Simulation summary

La2Ti2O7 (space group P21), hydrogen interstitial defect / HSE06 hybrid DFT / no-phonon line energy for hole trapping by the defect in charge state 0 4.04 eV / reorganization energy for hole capture by the q = 0 defect 0.97 eV / average phonon energy for hole capture in charge state 0 84 meV / lower limit of the Huang-Rhys parameter for hole capture at q = 0 11.5 / classical energy barrier for hole capture by multiphonon emission at charge 0 2.44 eV / peak photon energy emitted if hole capture by the 0 charge state is radiative 3.07 eV